Simulation summary

InAl5 (No. 12); r2SCAN+rVV10; electronic density of states near the Fermi level (within about 0.2 eV): 0.392 states/eV per atom
SnPSe3 (No. 12); rev-vdW-DF2; unit-cell parameter a: 6.887 Å; unit cell dimension b: 12.16 Å; c: 7.127 Å; crystal density: 4.530 g/cm3; mean nearest-neighbour distance: 2.382 Å; angle β between the conventional lattice vectors a and c: 108.3 ° [measured: SnPSe3 (P21/c): density = 5.056 g/cm³ (single crystal, calculated from X-ray cell)]
Ti2TaNbRu4 (P4/mmm); rev-vdW-DF2 (remark: doubtful); electronic density of states near the Fermi level (within about 0.2 eV): 0.867 states/eV per atom
SbAs7 (No. 6), +1.5% biaxial strain in the (100) plane; PBE+D3(BJ); V/N: 22.4 A^3/atom